PBEsol gives a monoclinic Mg₂Pd₃As₂(100) slab [C2/m] (9.5 Å film) a work function of 4.6 eV. r²SCAN predicts that a (001) slab of Pd₃AuSn (about 9 Å thick (on the ordered crystal's own axes), with Ag for the outermost Sn) has a work function of 5.0 eV. r²SCAN gives the (101) surface of Ti3Ru2 [P4/mmm] (11.9 Å film) a work function of 3.8 eV. vdW-DF3-opt2 predicts that a tetragonal Zr₂MoGe₂(100) slab [P4/mbm] (13.6 Å film) has a work function of 4.2 eV. r2SCAN+SOC gives a tetragonal Hf₅C₄N(110) slab [I4/m] (10.3 Å film) (remark: doubtful) a work function of 3.4 eV. AM05 gives the (100) surface of Fe4Pd4Ni5 [I4/m] (14.0 Å film) a work function of 4.3 eV. sX-LDA predicts that a cubic CaZnSn(110) slab [F-43m] (11.7 Å film) (remark: doubtful: this k-mesh is coarse for a metal) has a work function of 3.6 eV. PBEsol predicts that a tetragonal Au₅Ag₂Cu(100) slab [I4/mmm] (6.0 Å film) has a work function of 4.9 eV. HSE12s gives a tetragonal YScRhPt(110) slab [P4mm] (11.7 Å film) a work function of 3.6 eV. HSE12s+SOC gives a cubic Te(110) slab [Pm-3m] (11.1 Å film) a work function of 4.9 eV. Experimentally, Te (P3121) has a work function of 4.73 eV (approximate, photoelectric threshold). r²SCAN predicts that a rhombohedral IrCo₂NiGa₄(10-10) slab [R-3m] (3.6 Å film) has a work function of 4.4 eV. PBEsol gives a tetragonal ScNi₂Ge₂(100) slab [I4/mmm] (3.9 Å film) a work function of 4.5 eV. HSE06 predicts that a rhombohedral RuNi₂Cu₂(11-20) slab [R-3m] (5.1 Å film) has a work function of 4.3 eV. LDA gives a rhombohedral AgAl₇(11-20) slab [R-3m] (7.2 Å film) a work function of 4.1 eV. HSE06 predicts that a (111) slab of Y₆Al₂C (about 11 Å thick (on the ordered crystal's own axes), with In for the outermost Al) has a work function of 3.6 eV. r²SCAN predicts that a monoclinic Ti₃Cu₂Al₄(001) slab [C2/m] (20.3 Å film) has a work function of 4.2 eV. PBEsol predicts that a (110) slab of RhNiCuGa (about 8 Å thick, with Au for the outermost Cu) has a work function of 5.2 eV. HSEsol predicts that a tetragonal Ni₅CuAl₄(110) slab [P4/mmm] (8.1 Å film) has a work function of 4.9 eV. HSE06 predicts that a (110) film of Hf2Pt2GaBi (about 9 Å thick, with P for the outermost Bi) has a work function of 4.2 eV. PBEsol gives a tetragonal Ni₄Si(110) slab [I4/m] (15.3 Å film) a work function of 4.6 eV. mBEEF gives the (101) surface of ZnIn8 [I4/mmm] (8.2 Å film) a work function of 4.1 eV. PBEsol predicts that the (10-10) surface of Ca3PdGa3Ge2 [P-62m] (6.0 Å film) has a work function of 3.4 eV. r²SCAN predicts that the (101) surface of V8W [I4/mmm] (5.7 Å film) has a work function of 3.8 eV. HISS predicts that a (110) slab of BaSrIn (about 14 Å thick, with Na for the outermost Ba) has a work function of 2.7 eV. PBEsol predicts that a tetragonal Y₄ScS₄(110) slab [I4/m] (11.9 Å film) has a work function of 2.8 eV. r²SCAN gives the (100) surface of TiCo5 [Cmmm] (3.5 Å film) (remark: doubtful) a work function of 4.1 eV. HSE06 gives a (110) slab of PtGe₂ (about 11 Å thick, with Ni for the outermost Pt) (remark: doubtful) a work function of 4.7 eV. PBEsol gives Sn_In in a sheet of InS (1 in 18) (remark: doubtful) a work function of 4.5 eV. r²SCAN gives a monoclinic Ta₂W₄Mo(010) slab [Cm] (9.0 Å film) a work function of 4.7 eV. r²SCAN gives the (100) surface of TlSe-type InGaSe2 [I4/mcm] (8.1 Å film) a work function of 5.1 eV. WC predicts that the (0001) surface of Ca4Pt3 [R-3m] (7.9 Å film) has a work function of 2.5 eV. HSE06 gives a rhombohedral Sc₂AsSe(11-20) slab [R-3m] (7.6 Å film) a work function of 3.4 eV.